Simulation summary

calcium gold tin sulfide CaAu2SnS4 (space group No. 23)
functional: r²SCAN+rVV10 shifted to the HSE06 gap
refractive index along the a axis at 589 nm: 2.82
refractive index for 589 nm light polarised parallel to the b-axis: 2.63
refractive index for 589 nm light polarised parallel to the c-axis: 2.71

C24H22O4 (space group No. 2)
functional: HSE06 hybrid DFT
calculated band gap: 4.02 eV

scandium zinc silicide Sc2ZnSi2 (space group No. 12)
functional: r2SCAN meta-GGA
ratio of absorption cross-section to particle volume for a small sphere suspended in water at wavelengths of 400 to 700 nm: 13 μm²/μm³
ratio of absorption cross-section to particle volume for a small sphere suspended in water at wavelengths of 700 to 1350 nm: 6.2 μm²/μm³

SrNi2Al3 (space group Cmcm)
functional: r2SCAN meta-GGA
orbital-resolved DOS at E_F for Sr 4d (eV⁻¹ per Sr atom): 0.51
orbital-resolved DOS at E_F for Ni 3d (eV⁻¹ per Ni atom): 0.44
orbital-resolved DOS at E_F for Al 3p (eV⁻¹ per Al atom): 0.33

MnCoAs2 (space group Pmc21)
functional: r2SCAN meta-GGA
average Bader volume of Mn: 10.9 Å3
average Bader volume of Co: 10.9 Å3
average Bader volume of As: 18.5 Å3

strontium iridium arsenide SrIr2As2 (space group No. 139)
functional: r2SCAN meta-GGA
N(E_F) with SOC: 0.35 per eV per atom

scandium fluoride ScF3 (space group No. 167)
functional: r2SCAN meta-GGA
per-atom electron population of the occupied Sc(3d) states: 1.0
mean energy of the filled scandium 3d states measured from the valence band edge: -1.98 eV
per-atom electron population of the occupied F(2p) states: 5.6
mean energy of the filled fluorine 2p states measured from the valence band edge: -1.23 eV

Cr2MnRh6 (space group C2/m)
functional: r2SCAN meta-GGA
per-atom electron population of the occupied Cr(3d) states: 4.9
mean energy of the filled chromium 3d states measured from the Fermi level: -2.08 eV
per-atom electron population of the occupied Mn(3d) states: 5.5
mean energy of the filled manganese 3d states measured from the Fermi level: -2.95 eV
per-atom electron population of the occupied Rh(4d) states: 8.2
mean energy of the filled rhodium 4d states measured from the Fermi level: -2.92 eV